Computed values

HSE06 ΔSCF on r2SCAN+rVV10 geometries predicts that a surface Al atom (bonded to 3 N, and to C of the adsorbate; 0.1 Å above the adsorbate-free surface's top heavy atom) beside intact adsorbed AlMe3 on clean AlN(10$\bar{1}$0) surface (adsorbed at an areal density of 1.08/nm²) (remark: its lab check passed, but had no case like this; at best metastable, as a reacted form is lower) has a ΔBE(Al 2p3/2) vs. the substrate peak of 0.57 eV. HSE06 ΔSCF on r2SCAN+rVV10 geometries predicts that a surface Al atom (bonded to 3 O, and to N of the adsorbate; 0.5 Å above the adsorbate-free surface's top heavy atom) beside intact adsorbed SiH2(NHtBu)2 on bare α-Al2O3(0001) (coverage 0.73 per nm²) (remark: its lab check passed, but had no case like this; partly dissociated, with a bond stretched by over 18%; a bond of the surface opens) has a ΔBE(Al 2p3/2) vs. the substrate peak of -0.24 eV. r2SCAN ΔSCF on r2SCAN+rVV10 geometries gives a surface Al atom (bonded to 6 Ni and 4 Al, and to O of the adsorbate; 0.1 Å above the adsorbate-free surface's top heavy atom; one of 2 alike) beside intact adsorbed HCOOH on clean NiAl(110) surface (adsorbed at an areal density of 1.08/nm²) (remark: its lab check passed, but had no case like this) a ΔBE(Al 2p3/2) vs. the substrate peak of 0.24 eV, an initial-state contribution to the Al 2p3/2 core-level shift relative to the substrate peak of 0.21 eV and a final-state relaxation term in BE(Al 2p3/2) − BE(substrate Al 2p3/2) of 0.03 eV. PBEsol ΔSCF on r2SCAN+rVV10 geometries predicts that a surface Al atom (bonded to 6 Ru and 3 Al, and to S of the adsorbate; 0.1 Å above the adsorbate-free surface's top heavy atom) beside intact adsorbed SOCl2 on clean RuAl(110) surface (adsorbed at an areal density of 1.00/nm²) (remark: its lab check passed, but had no case like this; partly dissociated, with a bond stretched by over 18%; at best metastable, as a reacted form is lower) has a ΔBE(Al 2p3/2) vs. the substrate peak of 0.42 eV.